When the (0 0 1) facet of B1 rubidium fluoride (17.2-Å-thick slab) is calculated with r2SCAN meta-GGA (remark: doubtful: it includes the strain energy of another functional's geometry), the γ_surf is 0.20 J/m2.